DFT results

When Al3 Mn1 Ta2 in R-3m (gap: HSE06) is calculated with r2SCAN, with independent particles, the layer thickness d (OD = 3, λ = 193 nm) is 52 nm, the film n at 193 nm is 2.39 and the imaginary part of the film's refractive index at 193 nm is 1.97. When Ag4 Mg1 Sc3 in P4/mmm (gap: HSE06) is calculated with PBEsol, with independent particles, the layer thickness d (OD = 3, λ = 193 nm) is 52 nm, the film n at 193 nm is 1.35 and the imaginary part of the film's refractive index at 193 nm is 2.12.